HfZr2Pt3Al3 (space group Amm2) by PBEsol -> formation energy -1.06 eV/atom
Hf3TaMn4 (space group P4/mmm) by LDA (remark: doubtful: it includes the strain energy of another functional's geometry) -> formation energy -0.19 eV/atom
YZrTiNi9 (space group R3m) by PBEsol -> formation energy -0.41 eV/atom
Cd4ZnS5 (space group I-4) by HSE06 (remark: doubtful: it includes the strain energy of another functional's geometry) -> formation energy -0.78 eV/atom
Sr2PbSnO (space group P4/mmm) by HSE06 -> formation energy -1.21 eV/atom
Rb4Cd4O2SeS3 (space group P1) by HSE06 -> formation energy -1.06 eV/atom
In2SnTeO8 (space group Cmmm) by MACE-MPA-0 (machine-learned potential) -> formation energy -1.57 eV/atom
Mn2FeSn (space group Cmcm) by r2SCAN (remark: doubtful: it includes the strain energy of another functional's geometry) -> formation energy 0.18 eV/atom
RuNi5 (space group Pmmn) by PET-OMat-S (machine-learned potential) -> formation energy 0.08 eV/atom
InAl4PAs4 (space group Cm) by HSE06 -> formation energy -0.58 eV/atom
CsAuO (space group I4/mmm) by r2SCAN+D3(BJ)-ATM -> formation energy -0.96 eV/atom
InGa4P4Sb (space group Imm2) by WC (remark: doubtful: it includes the strain energy of another functional's geometry) -> formation energy -0.26 eV/atom
Pt2AuCu (space group P63/mmc) by PBEsol -> formation energy -0.06 eV/atom
Ba2Se3S (space group P1) by PBEsol -> formation energy -1.42 eV/atom
HfTiPt9In (space group I4/mmm) by LDA (remark: doubtful: it includes the strain energy of another functional's geometry) -> formation energy -0.83 eV/atom
Ge3SiC4 (space group Cm) by r2SCAN (remark: doubtful: it includes the strain energy of another functional's geometry) -> formation energy 0.67 eV/atom
Li2RaGeSe4 (space group I-42m) by MS0 (remark: doubtful: it includes the strain energy of another functional's geometry) -> formation energy -1.24 eV/atom
BaAlGaSe4 (space group Ama2) by r2SCAN+D3(BJ) -> formation energy -1.40 eV/atom
FrRb2Br3 (space group P-3m1) by PET-MAD-S 1.6 (machine-learned potential) -> formation energy -2.05 eV/atom
RuSbAs (space group P21/c) by r2SCAN+SOC (remark: doubtful: it includes the strain energy of another functional's geometry) -> formation energy -0.35 eV/atom
Ag9Cu (space group Pmmm) by PET-OMat-S (machine-learned potential) -> formation energy 0.03 eV/atom
ScSeS (space group P-1) by SOGGA (remark: doubtful: it includes the strain energy of another functional's geometry) -> formation energy -1.50 eV/atom
Rb4Cu3AuO8 (space group Cm) by HSE06 -> formation energy -0.91 eV/atom
Fr3Bi (space group Fm-3m) by r2SCAN -> formation energy -0.42 eV/atom